With HSE06 on r2SCAN geometries, we obtain for a Ga atom (bonded to 4 O at 1.79 to 1.90 Å) (the lower in coupling of 2 such) in a-InGaZnO4 at a low density of 5.24 g/cm³ (defect-free, quenched sample 3) (remark: such values missed their lab check; a learned potential made the glass; the sign means little, as η is near 1) a C_Q (e²qQ/h) of ⁷¹Ga of 14.6 MHz.